DFT results

crystal; space group; functional; ΔHf [eV per atom]
GeCSe4; C2; SevenNet-l3i5 (machine-learned potential); 0.21
ScFeTe3; Pm-3m; PBE; 0.13